{"compound": "Ti-Au-Al-Ga compound TiAuAlGa", "space_group": "Pmmm, #47", "method": "RPA@r2SCAN", "mixing energy relative to TiAuAl2 and TiAuGa2 in the P4/mmm structure [meV per atom]": 0.927}